Co6TiTa (I4mm) by LDA -> density of electronic states g(E) within roughly 0.2 eV on either side of the Fermi level 1.287 states/eV per atom, electron spin polarization in an energy window around E_F -33.30 %, largest single-site spin moment (m_max) 1.149 Bohr magnetons
Al4NiLa2Ge2 (I4/mmm) by vdW-DF2 -> density of electronic states g(E) within roughly 0.2 eV on either side of the Fermi level 0.525 states/eV per atom